r2SCAN+rVV10 run on (2×1)-reconstructed Si0.5Ge0.5(100) with each dimer atom capped by a single H, surface Si atom (bonded to 2 Ge, and to N of the adsorbate; level with the adsorbate-free surface's top heavy atom) beside intact adsorbed NH, surface coverage 0.82 nm⁻² (remark: one random arrangement of the alloy; at best metastable, as a reacted form is lower; a bond of the surface opens) finished: shortest bond length Si-Ge = 2.37 Å, longest bond length Si-Ge = 2.38 Å, bond length Si-N (to the adsorbate) = 1.61 Å